formula  symmetry  case  functional  V/N [Å³ per atom]
Sn<sub>2</sub>GeSi  No. 160  +3.6% biaxial strain in the (0001) plane  LDA  28.4